Calculated properties

According to r²SCAN, magnesium interstitial in amorphous Ni₆₀Nb₄₀ (relaxed from the largest voids, mean over sites) (remark: not checked against measurements; a learned potential made the glass) has a heat of solution relative to bulk Mg of 1.14 eV.
At the harmonic transition-state theory on rev-vdW-DF2 level, the Al(CH₃)₂Cl* → Al(CH₃)₂* + Cl* step on RuAl(100) with Al termination and 5.6 Cl per nm² preadsorbed (1.07 nm² cell) (remark: this method missed its lab check on clean surfaces' barriers; the search may have missed a lower arrangement of the layer; only an estimate, as no saddle converged; may be too fast, as any rise to the separated fragments isn't counted) shows a log10 of the forward rate constant in s⁻¹ at 200 °C of 1.5, a log10 of the forward rate constant in s⁻¹ at 300 °C of 3.5 and a log10 of the forward rate constant in s⁻¹ at 400 °C of 4.9.
At the r2SCAN with HSE06 band edges level, a Cd substitutional on Al (CdAl) in InAlP₂ (P4̄m2, No. 115) (remark: may be too deep; only probably shallow; this method missed its lab check) shows an acceptor ionization energy (0/1−) of 0.10 eV and a charge-state transition level (0/1−) under the CBM of 2.16 eV.
According to r2SCAN+rVV10, the reaction Si-N + HCl → Si-Cl + H-N of one molecule with one Si-N bond in silicon-rich hydrogenated amorphous silicon nitride (SiN:H) with 13% H (modelled as Si52N56H16) (at one 1.73 Å bond picked as typical, with the attacked Si bonded to 1 H, 2 N and 1 Si, and the leaving N to 3 Si at angles of 108° and 127° to the bond, with the molecule beside it, before it reacts) (remark: the glass is a bond-switching model) has an internuclear distance r between the attacked silicon and the leaving nitrogen of 1.73 angstrom, a distance of the molecule's chlorine atom from the attacked silicon atom of 3.75 angstrom, a Cl(molecule)–H(transferred) distance of 1.33 angstrom and a distance between the leaving N and the transferred H of 4.16 angstrom.
At the ωB97M-V/SMD//B3LYP-D4 level, the intermediate in the aqueous oxidation of the Si-H bond of SiH(SiH3)2-H (a cluster model of silicon) by HO2⁻ (2 further explicit waters, etchant at 1 mol/L, multistep oxidation; at this point: adduct) shows a WBI of the Si–H bond to the leaving group of 0.90, a partial charge on the central Si from IAO population analysis of 0.41 e, an intrinsic atomic orbital (IAO) charge of the departing hydrogen of -0.17 e and a Si-O Wiberg bond order (new bond) of 0.36.
At the LAK on r2SCAN geometries level, an O atom (bonded to 2 In and 2 Ga; 2.82 Å from the defect) at interstitial H (charge +1; as a hydroxyl; nearest metals Ga at 2.4 Å, In at 2.6 Å, Ga at 3.1 Å, Ga at 3.2 Å and In at 3.2 Å) in amorphous In-Ga-O with In:Ga = 1:2 (remark: such values missed their lab check; a learned potential made the glass; includes a lasting rearrangement of the glass) shows a ¹⁷O QCC (C_Q) of 1.74 MHz.
According to HISS, H interstitial near the polar-face interfaces of SiO₂ on 4H-SiC, model 3 (2.0 Å into the amorphous SiO2 from interface 2, the C face, (000-1), of 4H-SiC against SiO2, bonded to 1 C at charge +1, bonded to 1 C at charge -1, Fermi level at the VBM of 4H-SiC, against H2 molecules) (remark: one site in one model; includes a wider rearrangement of the stack; its rebonding leaves an atom further out short of a bond; the H stays a proton, with its electrons on the stack's own atoms; not checked against measurements) has an E^f (q = 0) of 0.94 eV.
According to r²SCAN, the recoil ejection of HfBr3 from the surface of initially bare amorphous HfO2, then modified (added HBr: 7.5 per nm²) (kick along the outward normal to the group HfBr3 as a whole, which has 2 Hf-Br and 1 Hf-O bonds to the surface and whose Hf lies 1.29 Å below the highest atom, 1.19 nm² cell at 0 K) (remark: not checked against measurements; a learned potential made the glass) has an unrelaxed removal energy of neutral HfBr₃ (all atoms fixed) of 6.90 eV.
According to r²SCAN, an In atom (bonded to 6 O; 3.66 Å from the defect) at an O vacancy with one H 4.3 Å away (charge -1; as H on metal; the missing O was bonded to 2 In and 1 Ga; the metals nearest to the vacant site are In at 1.8 Å, In at 2.0 Å, In at 2.2 Å, In at 2.3 Å and In at 3.8 Å) in amorphous In-Ga-O with In:Ga = 2:1 (remark: not checked against measurements; a learned potential made the glass; it may ionize in a larger cell; metals trap two of the electrons, and in HSE06 such forms are almost never as stable as charge +1; without the cell's charged background, about 0.2 eV higher per unit of positive charge; with the core hole its sign may differ) has a ΔEB(In 1s, initial state) with respect to the pristine-film In average of -0.05 eV and an initial-state In 1s core-level shift (CLS) from the same atom's binding energy in the pristine structure of -0.09 eV.
According to HSE06 ΔSCF on r2SCAN+rVV10 geometries, a Si atom (in C3H9Si; bonded to 3 C, and to O of the surface) of reacted SiMe3Cl (split into C3H9Si (on O) and Cl (on Al)) on hydroxylated α-Al₂O₃(11̄02) surface with 4.1 terminal and 4.1 bridging OH groups per nm² (coverage 0.82 per nm²) (remark: its lab check passed, but had no case like this; other products may be lower) has a Si 2p3/2 binding energy (referenced to the vacuum level of the adsorbate-free surface, calibrated to one measured line) of 106.35 eV.
According to RPBE-D3(0) on r2SCAN+rVV10 geometries, one Cl atom on freestanding h-BN monolayer with a 4-atom nanopore (one B and its 3 nearest neighbours missing) (remark: barely checked against measurements) has an E_ads at the preferred site (vs. isolated atom, > 0 if bound) of 1.94 eV, a ΔE relative to ½ Cl₂, deepest site of -0.64 eV and a change in adsorption energy from the pristine sheet to the deepest site, negative if more strongly bound of -1.32 eV.
According to vdW-DF2, adsorbed XeF₂ on bare Pd(111) (coverage 0.95 per nm², intact) (remark: at best metastable, as a reacted form is lower in r2SCAN+rVV10) has a shortest interfacial F-Pd bond, adsorbate F to substrate Pd of 2.12 angstrom.
At the RPBE level, diffusion of titanium along the Σ3 (112)[11̄0] symmetrical tilt grain boundary in face-centered cubic aluminum (remark: the same calculation in r2SCAN missed its lab check) shows a ΔE for moving the solute from its most stable bulk Al site to the segregation site (negative = downhill) of -0.09 eV.
At the rev-vdW-DF2 level, an ordered monolayer of the thiol C12H23F3S (R-SH → RS* + H*, R = 12,12,12-trifluorododecyl, H* on a surface anion) on adsorbate-free AlN(101̄0) (2.59 molecules per nm², 2 per cell) (remark: not checked against measurements) shows an energy change per molecule on reaction of the gas with the uncoated surface (negative if energy is released) of -3.95 eV and a SAM formation energy per area vs the unfunctionalized surface and gas-phase precursor (favorable when negative) of -10.2 eV/nm².
At the r2SCAN+rVV10 level, the reaction OH(surface) + 1/2 Cl2(g) → Cl(surface) + 1/2 O2(g) + 1/2 H2(g) on α-quartz SiO2(10-10) with 7.6 vicinal silanols per nm², after replacing 5.3 OH per nm² by Cl (1.31 nm² cell) (remark: not checked against measurements) shows a coverage-averaged reaction energy, 0 → this coverage of 1.95 eV.
At the HSE level, a Ge dangling bond (backed by three Si) with added F near the interface of SiO2 on relaxed Si0.75Ge0.25(001) (0.6 Å into the Si0.75Ge0.25 from interface 2) (remark: one site in one model; the site was built around H, so may be tight; a lower structure may be missing; not checked against measurements) shows a passivation reaction energy relative to F₂ molecules, with the Fermi level at Si₀.₇₅Ge₀.₂₅ midgap (negative if exothermic) of -3.77 eV and a reaction energy for defect + HF → passivated defect + 1/2 H₂ (negative if exothermic), Fermi level at midgap of Si₀.₇₅Ge₀.₂₅ of -0.87 eV.
According to harmonic transition-state theory on r2SCAN+rVV10//rev-vdW-DF2, the reaction CH3CH(CH3)OH* → CH3CH(CH2)OH* + H* on Rh(111) precovered with 1.9 acac per nm² (1.57 nm² cell, acac: acetylacetonate) (remark: the same calculation in rev-vdW-DF2 missed its lab check on clean surfaces' barriers; any barrier to entering the layer is left out; the slab's lower magnetic state isn't used; may be too fast, as any rise to the separated fragments isn't counted) has a log10 of the unblocked reaction probability per gas-surface encounter at 300 °C (no blocking by the layer) of 0.0.
At the HSE06 on r2SCAN geometries level, a Zn atom (bonded to 4 O at 1.94 to 2.10 Å) in amorphous In-Zn-O with In:Zn = 2:1 (defect-free, quenched sample 3) (remark: such values missed their lab check; a learned potential made the glass) shows a C_Q(⁶⁷Zn) of 41.9 MHz.
According to PBEsol at r2SCAN's lattice, a defect pair of a Sc substitutional on Ga and a Si substitutional on Ga (ScGa–SiGa) in wurtzite gallium nitride (P6₃mc, No. 186) (charge +1, C1 symmetry, local vibrational mode: the highest of 7, mainly a stretch of N-Si) has a vibrational frequency in the harmonic approximation of 791 cm⁻¹.
According to GGA-PBEsol, H migration along the N-terminated Ir(111)/TiN(111) coincidence interface (matched at 16:13 surface cells, rotated by 13.9°, TiN strained by 0.8% and 0.8%) (remark: the same calculation in r2SCAN missed its lab check; an idealized interface) has a relative stability of substitutional H (energy above the lowest-energy H state there) of 0.72 eV and a relative stability of the H interstitial (energy above the lowest-energy H state there) of 0.00 eV.
At the HSE06 ΔSCF on r2SCAN+rVV10 geometries level, a surface Cl atom (bonded to Ge, and to Al of the adsorbate; 0.1 Å above the adsorbate-free surface's top heavy atom) beside reacted AlMe2Cl (split into CH3AlCl2 (with Cl from the slab, on Cl) and CH3 (on Si)) on chlorine-passivated Si₀.₅Ge₀.₅(100)-2×1 surface (one Cl on each dimer atom) (coverage 0.82 per nm²) (remark: its lab check passed, but had no case like this; one random arrangement of the alloy; other products may be lower) shows a Cl 2p3/2 binding energy (referenced to the vacuum level of the adsorbate-free surface, calibrated to one measured line) of 205.09 eV.
At the HSE06 on r2SCAN geometries level, an O atom (bonded to 1 In, 1 Ga and 1 Zn at 1.84 to 2.12 Å) in amorphous phase of In-Ga-Zn-O with 2:3:1 cation stoichiometry (defect-free, quenched sample 8) (remark: such values missed their lab check; a learned potential made the glass) shows a ¹⁷O QCC (C_Q) of 4.59 MHz.
At the GGA-PBEsol level, the band of the symmetric Si-C stretch of CH3 bonded to Si (one mode per cell) at the reacting site before the step SiMe3* → SiMe2* + Me* (earlier: SiMe3(NMe2) dissociates at its bond to NMe2) on bare Ir(111) surface (1.0 nm² cell) (remark: such values missed their lab check in r2SCAN+rVV10) shows a vibrational frequency in the harmonic approximation of 606 cm⁻¹.
According to r²SCAN, a Zn atom (bonded to 5 O; to 4 O without the defect; 3.57 Å from the defect) at an O vacancy holding one H (charge -1; as H on metal; the missing O was bonded to 3 In and 1 Zn; nearest metals In at 1.8 Å, In at 2.1 Å, Zn at 2.2 Å, In at 2.3 Å and Ga at 3.2 Å) in amorphous phase of In-Ga-Zn-O with 2:1:1 cation stoichiometry (remark: such values missed their lab check; a learned potential made the glass; it may ionize in a larger cell; metals trap two of the electrons, and in HSE06 such forms are almost never as stable as charge +1) has a C_Q(⁶⁷Zn) of -30.2 MHz and a quadrupole asymmetry parameter η of 0.44.
At the HSE06 on r2SCAN geometries level, an O atom (bonded to 1 In, 1 Ga and 2 Zn; 2.45 Å from the defect) at two interstitial H from a split H2 (charge 0; as one H on metal and a hydroxyl; the metals nearest to either H are Zn at 1.6 Å, Zn at 2.5 Å, In at 2.6 Å, In at 2.6 Å and In at 2.8 Å) in amorphous In-Ga-Zn oxide (In:Ga:Zn = 1:1:2) (remark: such values missed their lab check; a learned potential made the glass) shows a ¹⁷O QCC (C_Q) of -2.69 MHz.
According to ωB97M-V//r2SCAN+rVV10, the reaction La* + 3 Cl* + 2 THF(g) → La vacancy + LaCl3(THF)2(g) at a top La atom (originally bonded to 8 Cl) on LaCl₃ (101̄0) (1.96 nm² cell) (remark: not checked against measurements) has a total reaction energy per atom removed of 2.90 eV.
According to harmonic transition-state theory on r2SCAN+rVV10//rev-vdW-DF2, AlHCl(a) → AlCl(a) + H(a) on the Al-terminated (101̄1) face of Ni₂Al₃ (remark: the same calculation in rev-vdW-DF2 missed its lab check on barriers) has a log10 of the forward rate constant in s⁻¹ at 200 °C of 9.2, a log10 of the forward rate constant in s⁻¹ at 300 °C of 9.9, a log10 of the forward rate constant in s⁻¹ at 400 °C of 10.3 and a log10 of the reverse rate constant in s⁻¹ at 300 °C, per site at unit coverages of 8.1.
At the r2SCAN+rVV10 level, the S_O defect near the amorphous HfO₂/1L WS₂ interface (0.7 Å into the amorphous HfO2 from interface 1, at a site bonded to 2 Hf) (remark: one site in one model; a metastable level in HSE06; not converged with the cell's size; the same calculation in HSE06 missed its lab check) shows an energy separation from the monolayer WS₂ VBM up to the (+2/+1) transition level of 0.80 eV.
According to LAK on r2SCAN geometries, an O atom (bonded to 2 In and 1 Ga; 3.41 Å from the defect) at an O vacancy holding two H (charge +2; as one H on metal and a hydroxyl; the missing O was bonded to 2 In, 1 Ga and 1 Zn; nearest metals Zn at 2.0 Å, In at 2.2 Å, In at 2.3 Å, Ga at 2.5 Å and In at 3.4 Å) in amorphous phase of In-Ga-Zn-O with 1:2:1 cation stoichiometry (remark: such values missed their lab check; a learned potential made the glass) has a ¹⁷O QCC (C_Q) of 4.47 MHz.
At the GGA-PBEsol level, a free-standing 0.79 nm thick (0001) film of Co (P63/mmc) (4 atomic layers, with 9.6 N atoms/nm² adsorbed in an ordered layer on the top face) (remark: not checked against measurements) shows an energy of adsorption per nitrogen atom from 1/2 N₂, negative when bound, neglecting zero-point vibrations of -0.30 eV.
At the HISS level, a defect pair of a Ca substitutional on Ga and an O-site vacancy (CaGa–VO) in beta-gallium oxide (C2/m, No. 12) (on the O site with 3 Ga neighbours at a mean 1.91 Å and the Ga site with 6 O neighbours at a mean 2.00 Å, net spin 0 μB at charge +1 and 1 μB at charge 0) (remark: one charge is never the lowest (negative U); such values missed their lab check) shows a vertical photoionization energy for electron emission from charge state 0 of 3.40 eV.
At the r2SCAN+rVV10 on rev-vdW-DF2 geometries level, an ordered monolayer of the amine C8H19N (R-NH2 → RNH2*, R = octyl) on adsorbate-free MgO(100) (3.79 molecules per nm², 1 per cell) (remark: this kind of calculation missed its lab check; such changes were mostly too negative) shows a coating-induced vacuum level shift without band bending of -1.37 eV.